DFT results

[GGA-PBEsol] α-cristobalite SiO₂(101) slab bearing 4.9 single silanols (≡Si-OH) per square nanometer of surface, band of the antisymmetric Si-C stretch of CH3 bonded to Si (mixed with the motion of the slab's own bonds; rock of CH3 bonded to Si; 2 modes per cell) at the reacting site before the step O-SiMe3* + AlMe3 → O-AlMe2* + SiMe4 (earlier: SiMe3(NMe2) binds at O-H and loses NMe2 as HNMe2), 1.6 nm² per periodic cell (remark: such values missed their lab check in r2SCAN+rVV10; less sure, as it couples to atoms that were held): intensity-weighted mean harmonic frequency = 671 cm-1
[LAK with a full core hole on r2SCAN geometries] amorphous indium-gallium oxide (1:2 In:Ga), O atom (neighbours Ga at 1.84 Å (which has 4 O), Ga at 1.90 Å (4 O), In at 2.11 Å (5 O); 2.45 Å from the defect) at an O vacancy (charge +2; the missing O was bonded to 2 In and 2 Ga; nearest metals Ga at 2.3 Å, In at 2.4 Å, Ga at 2.4 Å, In at 2.4 Å and Ga at 3.3 Å), broadening of 1 eV, energy axis shifted so the ZnO peak matches experiment (remark: not checked against measurements; a learned potential made the glass): O K-edge absorption cross section at the 1st of 4 peaks = 0.78 Mb, maximum cross-section σ_max of O K-edge absorption peak 2 of 4 = 0.80 Mb, O K-edge absorption cross section at the 3rd of 4 peaks = 0.85 Mb, peak absorption cross section σ_peak at the oxygen K edge (4th peak out of 4) = 0.79 Mb
[r2SCAN+rVV10//rev-vdW-DF2] elementary step CH₃NC* → CH₂NC* + H* at the Al/Ru-terminated (110) surface of RuAl (remark: not checked against measurements; the slab's lower magnetic state isn't used): ΔE_rxn (species adsorbed separately) = 0.22 eV
[r²SCAN] PtSi [Pnma], free-standing 0.95 nm diameter [001] nanowire, 28 atoms per repeat, as Pt14Si14 (remark: this method missed its lab check on elements' work functions; partly reconstructed from the ideal cut; counted from a Fermi level inside its gap): Φ = 4.67 eV